Calculations on molybdenum in an interstitial position in α-Al2O3 (space group R-3c) (spin-polarized, total moment 1 μB at charge state +1 and 0 μB at charge state 0) with HISS yield a ΔQ in the one-dimensional configuration coordinate diagram (+1/0) of 0.99 amu^½ Å and a largest atom displacement on changing charge state, +1/0 of 0.07 Å. With DD-r²SCAN, we obtain for a substitutional palladium impurity at the aluminum site in 2H-AlN (spin-polarized, total moment 2 μB at charge state +1 and 3 μB at charge state 0) a ΔQ in the one-dimensional configuration coordinate diagram (+1/0) of 1.69 amu^½ Å and a largest atom displacement on changing charge state, +1/0 of 0.21 Å. With hybrid DFT (HSE06), we obtain for W on Hf's site next to interstitial H in HfZrO4 (space group Pc) (net spin 2 μB at charge +1 and 1 μB at charge 0, in a metastable form at charge +1) a ΔQ in the one-dimensional configuration coordinate diagram (+1/0) of 4.00 amu^½ Å and a largest atom displacement on changing charge state, +1/0 of 1.07 Å. With HISS, we obtain for a substitutional carbon impurity at the oxygen site adjacent to lithium in an interstitial position in quartz (O2Si) (space group P3_221) (spin-polarized, total moment 0 μB at charge state +3 and 1 μB at charge state +2) (remark: the same atoms are lower as another defect; one charge is never the lowest (negative U); the pair isn't bound at some charges; an unsure charge correction) a ΔQ in the one-dimensional configuration coordinate diagram (+3/+2) of 1.61 amu^½ Å and a largest atom displacement on changing charge state, +3/+2 of 0.13 Å. With hybrid DFT (HSE06), we obtain for bismuth on a lattice site adjacent to a silicon self-interstitial in diamond cubic Si (space group Fd-3m) (spin-polarized, total moment 1 μB at charge state 0 and 0 μB at charge state -1) (remark: it has rearranged away from the named sites) a ΔQ in the one-dimensional configuration coordinate diagram (0/-1) of 0.87 amu^½ Å and a largest atom displacement on changing charge state, 0/-1 of 0.06 Å.